AlGa3Ir4La2 (P-4m2, #115) / DFT-r2SCAN / interband ε2 (3 eV): 15 / interband ε2 (5 eV): 6.9
InPtBa2 (Amm2, #38) / DFT-r2SCAN / interband ε2 (3 eV): 8.2 / interband ε2 (5 eV): 3.0
Co4SmB (P6/mmm, #191) / DFT-r2SCAN / interband ε2 (0.5 eV): 81 / interband ε2 (0.75 eV): 57 / interband ε2 (1 eV): 46 / interband ε2 (1.25 eV): 34 / interband ε2 (1.5 eV): 31 / interband ε2 (2 eV): 22
NiPd5As4 (C2/m) / DFT-r2SCAN / interband ε2 (0.5 eV): 86 / interband ε2 (0.75 eV): 60 / interband ε2 (1 eV): 52 / interband ε2 (1.25 eV): 38 / interband ε2 (1.5 eV): 26 / interband ε2 (2 eV): 16
AgMg14Sc (P4/mmm, #123) / DFT-r2SCAN / interband ε2 (0.5 eV): 184 / interband ε2 (0.75 eV): 115 / interband ε2 (1 eV): 68 / interband ε2 (1.25 eV): 47 / interband ε2 (1.5 eV): 32 / interband ε2 (2 eV): 16
Y5MgGa4 (P4/mmm) / DFT-r2SCAN / interband ε2 (3 eV): 11 / interband ε2 (5 eV): 5.5
CaScMg2Pd4 (R-3m) / DFT-r2SCAN / interband ε2 (3 eV): 6.2 / interband ε2 (5 eV): 6.1
Ga4ZnLa (Cmcm, #63) / DFT-r2SCAN / interband ε2 (0.5 eV): 121 / interband ε2 (0.75 eV): 80 / interband ε2 (1 eV): 60 / interband ε2 (1.25 eV): 48 / interband ε2 (1.5 eV): 35 / interband ε2 (2 eV): 24
InCo2CrC (P4/mmm, #123) / DFT-r2SCAN / interband ε2 (0.5 eV): 25 / interband ε2 (0.75 eV): 25 / interband ε2 (1 eV): 16 / interband ε2 (1.25 eV): 19 / interband ε2 (1.5 eV): 20 / interband ε2 (2 eV): 17
Pt2NiBa6 (C2/m, #12) / r²SCAN+rVV10 / interband ε2 (0.5 eV): 36 / interband ε2 (0.75 eV): 22 / interband ε2 (1 eV): 17 / interband ε2 (1.25 eV): 13 / interband ε2 (1.5 eV): 13 / interband ε2 (2 eV): 8.0
PtIrCaSi2 (I-4m2, #119) / DFT-r2SCAN / interband ε2 (0.5 eV): 21 / interband ε2 (0.75 eV): 27 / interband ε2 (1 eV): 29 / interband ε2 (1.25 eV): 26 / interband ε2 (1.5 eV): 21 / interband ε2 (2 eV): 17
Sc2SbSe (P-6m2, #187) / DFT-r2SCAN / interband ε2 (0.5 eV): 3.1 / interband ε2 (0.75 eV): 8.6 / interband ε2 (1 eV): 9.6 / interband ε2 (1.25 eV): 9.2 / interband ε2 (1.5 eV): 9.8 / interband ε2 (2 eV): 9.1
Zr2ScYAs4 (P2/m, #10) / DFT-r2SCAN / interband ε2 (0.5 eV): 9.7 / interband ε2 (0.75 eV): 10 / interband ε2 (1 eV): 7.4 / interband ε2 (1.25 eV): 7.0 / interband ε2 (1.5 eV): 7.3 / interband ε2 (2 eV): 8.7
AlAuNbTi (Pmmm, #47) / DFT-r2SCAN / interband ε2 (0.5 eV): 104 / interband ε2 (0.75 eV): 53 / interband ε2 (1 eV): 41 / interband ε2 (1.25 eV): 33 / interband ε2 (1.5 eV): 21 / interband ε2 (2 eV): 16
ZrCuZn (P63/mmc) / DFT-r2SCAN / interband ε2 (3 eV): 11 / interband ε2 (5 eV): 8.2
GaZn5Ir4 (C2/m, #12) / DFT-r2SCAN / interband ε2 (0.5 eV): 61 / interband ε2 (0.75 eV): 47 / interband ε2 (1 eV): 36 / interband ε2 (1.25 eV): 32 / interband ε2 (1.5 eV): 29 / interband ε2 (2 eV): 21
Ga5Pd2La4 (P2/m, #10) / DFT-r2SCAN / interband ε2 (0.5 eV): 85 / interband ε2 (0.75 eV): 56 / interband ε2 (1 eV): 42 / interband ε2 (1.25 eV): 33 / interband ε2 (1.5 eV): 25 / interband ε2 (2 eV): 17
rock-salt DySb / r²SCAN+rVV10 / interband ε2 (0.5 eV): 3.3 / interband ε2 (0.75 eV): 1.8 / interband ε2 (1 eV): 12 / interband ε2 (1.25 eV): 15 / interband ε2 (1.5 eV): 13 / interband ε2 (2 eV): 12
Bi3Rh2 (P63/mmc, #194) / DFT-r2SCAN / interband ε2 (3 eV): 14 / interband ε2 (5 eV): 7.9
Zn6Mn (Fm-3m, #225) / DFT-r2SCAN / interband ε2 (3 eV): 16 / interband ε2 (5 eV): 5.5
GaNbHf2 (P4/mmm, #123) / DFT-r2SCAN / interband ε2 (3 eV): 18 / interband ε2 (5 eV): 12
InNb4C2As (P-6m2, #187) / DFT-r2SCAN / interband ε2 (0.5 eV): 43 / interband ε2 (0.75 eV): 38 / interband ε2 (1 eV): 28 / interband ε2 (1.25 eV): 23 / interband ε2 (1.5 eV): 19 / interband ε2 (2 eV): 20
Zr2Be2Al (P4/mbm) / DFT-r2SCAN / interband ε2 (3 eV): 12 / interband ε2 (5 eV): 7.8
HfPd6Sb (P4/mmm) / DFT-r2SCAN / interband ε2 (3 eV): 18 / interband ε2 (5 eV): 8.8